Calculated properties

cyclo[CH2CH2CH2CH2CHCH] adsorbed on Mo(110) / rev-vdW-DF2 / minimum bond length from adsorbed-species carbon to surface molybdenum 2.20 angstrom / minimum bond length from adsorbed-species hydrogen to surface molybdenum 1.98 angstrom / maximum C-H bond length within the adsorbate 1.16 angstrom / max. C-C bond length (adsorbate) 1.54 angstrom